First-principles data

Q: What does LC-ωPBE give for Sn2PbCd2S5 (C2/m) (remark: doubtful: it includes the strain energy of another functional's geometry)?
A: The mixing enthalpy with respect to C2/m Pb3Cd2S5 and C2/m Sn3Cd2S5 is -2.906 meV per atom.

Q: What does r2SCAN give for Co5PdCu2O2 (I4/mmm)?
A: The magnetization M is 0.79 μ_B/atom.